Computed values

compound	space group	functional	result
orthorhombic niobium vanadium sulfide (Nb2VS4)	Pbcn, #60	r2SCAN+rVV10	theoretical band gap 0.0 eV
rhombohedral Ca2SCl2	R-3m, #166	diffusion Monte Carlo on cohesion (with LDA's fixed nodes)	DMC cohesive energy 4.54 eV/atom
rhombohedral lanthanum vanadium antimonide (La2V5Sb3)	R3m, #160	r2SCAN+rVV10	maximum atomic magnetic moment μ_max 1.70 μ_B; magnetization 0.00 T; magnitude of the spin polarization at the Fermi level 9 %
monoclinic bismuth selenide (Bi4Se5)	P21/m, #11	r2SCAN	magnetic moment per atom 0.0 μB/atom